{"compound": "BeHF", "space_group": "P1̄", "system": "orbitals: Be F H", "method": "r2SCAN+rVV10", "share of Be s at the bottom of a free layer's empty states [%]": 1, "share of Be p at the bottom of a free layer's empty states [%]": 94, "share of F s at the bottom of a free layer's empty states [%]": 1, "share of F p at the bottom of a free layer's empty states [%]": 1, "share of H s at the bottom of a free layer's empty states [%]": 0.0}